Calculated properties

We ran DFT (PBEsol) on the band of the O-H stretch of weakly hydrogen-bonded OH bonded to Si (the higher in wavenumber of 2 such; one mode per cell) at the reacting site before the step In-O-H* + HfCl4 → In-O-HfCl3* + HCl (earlier: InMe3 binds at O-H and loses Me as CH4, then H2O replaces the grafted group's Me with OH, releasing CH4 (twice)) on OH-terminated α-cristobalite SiO<sub>2</sub>(101) with 4.9 single Si-OH groups per nm² (1.6 nm² cell) (remark: such values missed their lab check in r2SCAN+rVV10) and found that its harmonic wavenumber is 3603 cm-1.